Ga2In2Au3 [C2/m, no. 12] by r2SCAN => width of hyperbolic range 0.00 eV, mean interband ε2 from 800 to 2500 nm 54
Pt2BaSi4 [I4/mmm, no. 139] by r2SCAN => width of hyperbolic range 0.00 eV, mean interband ε2 from 800 to 2500 nm 34
Sc2Ni2Si [Immm] by r2SCAN => width of hyperbolic range 0.00 eV, mean interband ε2 from 800 to 2500 nm 27
ZnPd3Sr2As4 [P-4m2, no. 115] by r2SCAN => width of hyperbolic range 0.00 eV, mean interband ε2 from 800 to 2500 nm 31
CuPd2Sr2 [Immm, no. 71] by r2SCAN => width of hyperbolic range 0.00 eV, mean interband ε2 from 800 to 2500 nm 21
Ga8Rh3Sr3 [Immm, no. 71] by r2SCAN => width of hyperbolic range 0.00 eV, mean interband ε2 from 800 to 2500 nm 37
SrLa2Pt [R-3m] by r2SCAN => width of hyperbolic range 0.00 eV, mean interband ε2 from 800 to 2500 nm 36
Tl4TeSe5 [I4/m, no. 87] by r²SCAN+rVV10 => width of hyperbolic range 0.26 eV, mean interband ε2 from 800 to 2500 nm 25
CaPt2In2 [P21/m] by r2SCAN => width of hyperbolic range 0.00 eV, mean interband ε2 from 800 to 2500 nm 36
Ga7Pd2Ca3 [R-3m, no. 166] by r2SCAN => width of hyperbolic range 0.00 eV, mean interband ε2 from 800 to 2500 nm 47
BaRhPdAl5 [Imm2] by r2SCAN => width of hyperbolic range 0.00 eV, mean interband ε2 from 800 to 2500 nm 35
Cu3Pt2Ca [P6/mmm, no. 191] by r2SCAN => width of hyperbolic range 0.00 eV, mean interband ε2 from 800 to 2500 nm 32